Simulation summary

crystal	space group	system	method	remark	result
bare amorphous InGaZnO4	-	C atom (in C6H15InN; bonded to 2 H, C and In) of reacted (3-dimethylaminopropyl)dimethylindium (split into C6H15InN (on O) and CH3 (on In)), coverage 0.86 per nm²	HSE06 ΔSCF on r2SCAN+rVV10 geometries	not checked against measurements; one small patch, and a learned potential made the glass; other products may be lower	core-level C 1s binding-energy shift (relative to C bonded to 2 H, C and In in gaseous InMe2(dmp)) 0.87 eV
nitrogen-containing GeO2 on the (001) surface of germanium	-	Ge atom (bonded to 2 O at 1.73 to 1.75 Å and 2 N at 1.88 Å; 2.2 Å into the amorphous GeO2 from the interface) in a stack	PBEsol ΔSCF on HSE06 geometries	atoms' shifts narrowly missed their lab check; one small model of the interface; includes this model's interface dipole	Ge 2p core-level shift with respect to the mean binding energy in the germanium interior 1.65 eV; Ge 2p XPS shift (initial-state part, referenced to the average peak position inside the Ge) 0.33 eV; final-state contribution to the Ge 2p core-level shift relative to the mean line inside the germanium 1.32 eV
alpha-silicon nitride	-	gadolinium replacing silicon, on the 6c site with 4 N neighbours at a mean 1.74 Å	r2SCAN with HSE06 band edges	the host's gap may be too narrow; this method missed its lab check; 4f levels left out	charge-state transition level (1+/1-) referenced to the VBM 1.81 eV; charge-state transition level (1+/1-) under the CBM 4.32 eV
opening of the surface-bound cyclo[BBB] ring into an adsorbed BBB chain on the (0001) face of ruthenium	-	-	harmonic transition-state theory on r2SCAN+rVV10//rev-vdW-DF2	the same calculation in rev-vdW-DF2 missed its lab check on barriers	decadic logarithm of the forward rate coefficient in s⁻¹ at 200 °C 11.6; decadic logarithm of the forward rate coefficient in s⁻¹ at 300 °C 11.8; decadic logarithm of the forward rate coefficient in s⁻¹ at 400 °C 12.0; common logarithm of the rate constant of the back reaction in s⁻¹ at 300 °C 3.9
clean (0001) surface of cobalt	-	reaction [C4H9S]* + MoO2Cl2 → Cl* + [C4H9S]MoO2Cl* at a full inhibitor layer of butanethiol (bound by BuSH → C4H9S* + ½ H2; 6.1 per nm²), less one molecule per cell,, 1.47 nm² cell, gas at 10 Pa	transition-state theory on optB88-vdW//r2SCAN+rVV10	not checked against measurements; a higher saddle may lie on the way; no saddle was found; the products lie above the transition state; with estimated vibrations	lg(rf / s⁻¹) per site, reverse reaction excluded, T = 400 °C 4.2
α-cristobalite SiO2(101) with 4.9 Q³ silanols/nm²	-	C atom (bonded to 3 H and N; one of 2 alike) of intact adsorbed AlH3(NEtMe2), coverage 0.61 per nm²	r2SCAN on r2SCAN+rVV10 geometries	-	Bader atomic charge q(C) in the electronic ground state 0.28 e; final-state partial charge on C from Bader analysis, including the charge of the core hole -0.78 e; number of electrons gained by the adsorbate on core-hole formation from Bader analysis, which overestimates the charge transfer 0.06
gaseous ZnEt(NHMe)⁺	-	doublet, cation of: ethyl(methylamido)zinc	ωB97X-D3(BJ)	-	zero-point energy 3.198 eV
Si	Fd-3m	interstitial H at the extrinsic stacking fault on (111), charge +1	r2SCAN (VASP)	not checked against measurements	segregation energy at the most favorable site in or next to the fault (negative if bound) -0.055 eV
amorphous In-Ga-Zn-O (In:Ga:Zn = 1:4:1)	-	Ga atom (bonded to 5 O at 1.86 to 2.29 Å), defect-free, quenched sample 2	r2SCAN with semicore states	such values missed their lab check; a learned potential made the glass	⁷¹Ga quadrupolar coupling constant C_Q -22.5 MHz
clean (100) surface of TiN	-	reaction Ru(chd)(CO)3 → C9H7O3Ru* + H* (by C-H scission, on the surface's metal atoms; Ru(chd)(CO)3 = tricarbonyl(1,3-cyclohexadiene)ruthenium) at a full inhibitor layer of acetic acid (bound by AcOH → C2H3O2* + ½ H2; 5.6 per nm²), 1.78 nm² cell, gas at 10 Pa	transition-state theory on optB88-vdW//r2SCAN+rVV10	not checked against measurements; from a constrained structure, not a true saddle; its electronic state is in doubt; with estimated vibrations	log10 of the surface reaction rate constant relative to the adsorbed state, k in s⁻¹, T = 250 °C -24.2
gaseous Cu(PF3)	-	name: (trifluorophosphine)copper	ωB97X-D3(BJ)	-	q_Hirshfeld(Cu) -0.07 e; sum of Hirshfeld atomic charges over the PF₃ ligand 0.07 e; Hirshfeld spin population ρ_spin(Cu) 0.89; Hirshfeld spin population on the trifluorophosphine ligand 0.11
amorphous In-Ga-Zn-O (In:Ga:Zn = 2:1:1)	-	Zn atom (bonded to 5 O at 1.95 to 2.44 Å), defect-free, quenched sample 6	r2SCAN with semicore states	such values missed their lab check; a learned potential made the glass	nuclear quadrupole coupling constant C_Q of ⁶⁷Zn -18.0 MHz
dissociative attachment process e + RuO2H → H⁻ + RuO2 in the gas phase	-	-	PBE0-D3(BJ)//ωB97X-D3(BJ)	not checked against measurements	thermochemical threshold at 0 K 2.03 eV
interstitial H at the Σ3 (111)[1-10] symmetric tilt grain boundary in CsCl-type RuAl	-	1.62 solute atoms per nm²	PBEsol + Landauer transport	the same calculation in r2SCAN missed its lab check on pure metals' clean boundaries; may not be converged	segregation-induced change in GB specific resistance 0.060 fΩ m²; specific resistance 1.56 fΩ m²; electron reflection coefficient R (mean) 68.3 %; Landauer conductance per unit area 0.4379 ×10¹⁵ S/m²
m-HfO2 (space group P21/c) with substitutional Ta at 12.5% of cation sites and N at 6.25% of anion sites	-	stress-free, one quasi-random Hf28Ta4O60N4 cell	r2SCAN+rVV10	-	effective coordination number (ECN) of Ta 6.6; mean bond length of tantalum atoms 2.069 Å; effective coordination number (ECN) of Hf 6.7; mean bond length of hafnium atoms 2.126 Å; effective coordination number (ECN) of O 3.4; mean bond length of oxygen atoms 2.119 Å
[WO2(C2H4NO2)(OH)(H2O)] in water	-	distorted octahedral, singlet, ligand bound by 1 O on N and 1 carbonyl O, protonated at amide N; ligand, in any protonation state: acetohydroxamate	ωB97M-V/SMD//B3LYP-D4 with no outer waters	-	ε_HOMO -9.612 eV; energy of the lowest unoccupied molecular orbital (which may be diffuse) 0.769 eV; Gibbs energy of solvation in a continuum solvent -158.9 kJ/mol; dipole moment 16.06 D
clean iridium (111) surface	-	reaction Ru(EtCp)2 → C14H17Ru* + H* (dissociative adsorption), 1.02 nm² cell	r2SCAN+rVV10	other bonds change too	transition-state interatomic distance of the H–C bond broken in the reaction 1.50 Å; minimum possible magnitude of the imaginary frequency at the saddle point 838 1/cm
monoclinic palladium diphosphide	C2/c, #15	-	r2SCAN+rVV10//rev-vdW-DF2	not checked against measurements; counts from a falsely ferromagnetic state of an element	ΔfH at T = 298 K, harmonic, referenced to Pd(s) + black P -0.492 eV/atom
reaction Mo(OH)* + H* → Mo* + H2O* on Si-terminated hexagonal MoSi2(10-11)	-	-	optB88-vdW//rev-vdW-DF2	this method puts whole depositions too far uphill	reaction energy relative to isolated adsorbed species, without coadsorbate interactions 1.55 eV
gaseous HfO2	-	name: hafnium dioxide	ωB97M-V without VV10//ωB97X-D3(BJ)	not checked against measurements	mean static electronic polarizability volume α′ 6.36 Å³
the intermediate in the aqueous cleavage of the Ta-O bond of TaO(OH)2-OTaO(OH)2 (a cluster model of Ta2O5) by Cl⁻	-	3 further explicit waters, etchant at 1 mol/L, a path on which the metal first binds the new group; at this point: with the bond whole and a new group other than water on the metal	ωB97M-V/SMD//B3LYP-D4	-	WBI of the Ta–O bond to the leaving group 0.40; charge of the central Ta in Knizia's intrinsic atomic orbital scheme 1.85 e; q_IAO(leaving O) -0.81 e; Ta-Cl Wiberg bond order (new bond) 0.35
orthorhombic nickel monosilicide	Pnma, #62	phosphorus replacing nickel	DFT (PBEsol)	not checked against measurements	Ω_rel 7.7 Å³; strain derivative of the formation energy under tensile biaxial strain in the (001) plane -5 meV/%; formation energy change per unit tensile strain under [100] uniaxial stress 70 meV/%
In-Zn-O in the amorphous phase (In:Zn at. ratio 1:2)	-	Zn atom (neighbours O at 1.97, 1.98, 2.03 and 2.11 Å; nearest metal Zn at 2.90 Å; 3.22 Å from the defect) at interstitial H (charge 0; as H on metal; nearest metals Zn at 1.8 Å, Zn at 1.8 Å, In at 3.0 Å, In at 3.1 Å and Zn at 3.2 Å)	DFT (r2SCAN)	a learned potential made the glass; the structure isn't a minimum in HSE06; this form is never the stable one in HSE06	s-like net spin within the atom's PAW radius -0.002 electrons; np↑ − np↓ within the atomic PAW sphere -0.001 electrons; atomic d spin population ρd within the PAW radius 0.004 electrons
aqueous cleavage of the Si-O bond of Si(CH(CH3)2)(OH)2-OSiH3 (a cluster model of a low-k film or a silane's monolayer) by HF with H3O⁺	-	3 further explicit waters, etchant at 1 mol/L, its parts already together, associative path	ωB97M-V/SMD//B3LYP-D4	this method missed its lab check	electronic energy of the third intermediate (an adduct) with respect to the isolated reactants -38.4 kJ/mol; electronic energy ΔE of transition state 4 (Si–O bond rupture) referenced to the free reactants -35.5 kJ/mol; electronic energy change from the isolated reactants to the product complex -59.9 kJ/mol